When the reaction O2* → 2 O* on Ru(0001) precovered with 1.9 (EtCp) per nm² (1.59 nm² cell) is calculated with harmonic transition-state theory on optB88-vdW//rev-vdW-DF2 (remark: the same calculation in rev-vdW-DF2 missed its lab check on clean surfaces' barriers; any barrier to entering the layer is left out; no saddle, as the path falls straight to the products), the log10 of the reactive uptake coefficient at 300 °C, excluding site blocking by the layer is 0.0.